Calculations on K2RaIrO4 [I-4m2] with HSE06 yield a theoretical band gap of 2.28 eV.
Calculations on AuSnSbTe3 [P21/m] with HSE06 yield a theoretical band gap of 0.59 eV.
With HSE06, we obtain for NaCaNpBr6 [P-31c] a theoretical band gap of 3.71 eV.
Calculations on Li2Tl2Se3S [C2] with HSE06 yield a theoretical band gap of 1.71 eV.
Calculations on Ca2CuO2Br2 [I4/mmm] with HSE06 yield a theoretical band gap of 3.02 eV.
With GW (G0W0@r2SCAN), we obtain for IrF3 [R-3c] a theoretical band gap of 3.41 eV.
With HSE06, we obtain for BaIn2Se2S2 [Cccm] a theoretical band gap of 3.02 eV.
With HSE06, we obtain for LaMn2AsN2 [P21/m] a theoretical band gap of 0.00 eV.
Calculations on In3SbSe6 [P21/m] with HSE06 yield a theoretical band gap of 1.13 eV.
Calculations on C12H23NO6 [P1] with HSE06 yield a theoretical band gap of 6.21 eV.
Calculations on NaLuS2 [R-3m] with HSE06 yield a theoretical band gap of 3.28 eV.
Calculations on CrPd9In2 [P4/mmm] with r2SCAN yield a theoretical band gap of 0.00 eV.
With HSE06, we obtain for Li4NiPdO6 [C2] a theoretical band gap of 2.72 eV.
Calculations on FrCuCl4 [C2/c] with r2SCAN+rVV10 yield a theoretical band gap of 0.81 eV.
With HSE06, we obtain for SrAl2TeO6 [C2/c] a theoretical band gap of 4.71 eV.
With r2SCAN, we obtain for Sc7Ru2Se2 [Imm2] a theoretical band gap of 0.00 eV.